{"compound": "Rb5LaMo4O16", "space_group": "P2/m", "method": "r²SCAN", "E_form [eV/atom]": -2.44}
{"compound": "Ga4Ca2Ba", "space_group": "Immm, orthorhombic", "method": "r²SCAN", "real dielectric function ε1(633 nm)": 0.45, "imaginary part of the dielectric constant at a wavelength of 633 nm": 15}